First-principles data

At the optB88-vdW level, orthorhombic AsB10N8P (C222) (remark: doubtful: it includes the strain energy of another functional's geometry) shows a mixing energy relative to B5N4P and B5N4As in the I-4m2 structure of 1.558 meV atom⁻¹.
According to AM05, MgScCu4 (F-43m) has a DOS within ~0.4 eV of EF of 0.506 states/eV per atom.
According to r2SCAN+SOC, Sb substituting for Ge in Zr5SnGe2 (Fmmm) (1 in 8) has a substitution energy of 0.32 eV.
According to HSE06, the (010) surface of RuIrCo4 (Amm2) (7.8 Å film) (remark: doubtful) has a vacuum work function of 4.29 eV.
According to r2SCAN, orthorhombic Al5LaNi2 (Immm) has a cell volume per atom of 17.0 Å³/atom.
According to PBEsol, the v_{Te}× defect (site 5 of 7) in rhombohedral ordered ZnS0.125Te0.875 (R3m) (48-atom cell) (remark: doubtful: the cells may differ in a second way, such as a distortion that only some of them made, so their differences needn't come from the stated change) has a calculated largest eigenvalue gap in the neighborhood of the Fermi level of 0.568 eV and a calculated energy gap between occupied and unoccupied states of 0.568 eV.
According to MACE-MPA-0 (machine-learned potential), rhombohedral AuSbSn2 (R3m) has a lowest ω_opt(Γ) (< 0 if imaginary) of 50.46 cm-1.
At the HSE06 level, rhombohedral ordered In0.6Al0.4P0.6Sb0.4 (11-20) (R3m) (4.2 Å film) (remark: doubtful: it includes the strain energy of another functional's geometry) shows a surface energy γ of 0.43 J m⁻².
According to HISS, orthorhombic AuCoNa2O4 (010) (Amm2) (5.4 Å film) (remark: not the ground state) has a magnetic moment per atom of 0.25 Bohr magnetons per atom.
At the LDA level, trigonal AlAs3Ga2 (10-10) (P31m) (12.0 Å film) shows a VBM depth below vacuum of 5.34 eV.
According to LDA, rhombohedral Hf2Se3 (R-3) (remark: doubtful: it includes the strain energy of another functional's geometry) has a formation energy from the elements of -1.31 eV/atom.
At the r2SCAN+SOC level, tetragonal Ir5MgMo4 (P4/mmm) (remark: doubtful) shows a DOS within ~0.4 eV of EF of 0.630 states/eV per atom.
According to HSE06, the v_{Te}× defect in tetragonal NaO2Rb5Te (P4/mmm) (36-atom cell, from the pure elements) (remark: doubtful: it includes the strain energy of another functional's geometry) has a ΔEf of 3.67 eV.
According to r2SCAN+SOC, the Rh_{Pt}× defect in tetragonal MoPt4Rh4 (I4/mmm) (27-atom cell, from the pure elements) (remark: doubtful: it includes the strain energy of another functional's geometry) has a ΔEf of 0.01 eV.
According to r2SCAN, orthorhombic GePd5PtSi2 (Amm2) has a DOS within ~0.4 eV of EF of 0.215 states/eV per atom.
At the PBEsol level, the (100) surface of Sc2ZrAl5 (I4/mmm) (4.1 Å film) shows a DOS within ~0.2 eV of EF of 0.957 states/eV per atom.
At the HISS level, the As_{Se} defect (site 1 of 5) in a sheet of ordered GaTe0.375Se0.625 (10% As) (remark: doubtful) shows an electron affinity χ of 5.13 eV.
According to PBEsol, orthorhombic IrO8RuSr4 (Cmmm) (remark: doubtful) has a formation energy from the elements of -2.12 eV/atom.
According to MVS, the v_{Pt}× defect in monoclinic In3Pt2Y2 (C2/m) (28-atom cell) has a DOS within ~0.4 eV of EF of 0.579 states/eV per atom.
According to N12, Ga4Al4P7As (P1) has a calculated largest eigenvalue gap in the neighborhood of the Fermi level of 1.599 eV and a calculated energy gap between occupied and unoccupied states of 1.599 eV.
According to PBEsol+DMFT, a (001)-oriented film of CaMgS2 (about 8 Å thick (on the ordered crystal's own axes), with Mn for the outermost Mg) has a max. long-lived d moment (PM state) of 4.773 μ_B and a largest unscreened (instantaneous) d-shell local moment of 4.796 μ_B.
At the r2SCAN level, the (11-20) surface of In3AlN3P (P3m1) (7.1 Å film) shows an electron affinity χ of 4.34 eV.
According to r2SCAN, a neutral Sc vacancy (site 1 of 3) in Sc3InAl4N8 (Cm) (32-atom cell, from the pure elements) has a ΔEf of 8.97 eV.
According to PBEsol, the (110) surface of SnSTe (Imma) (11.1 Å film) has a surface energy γ of 0.30 J m⁻².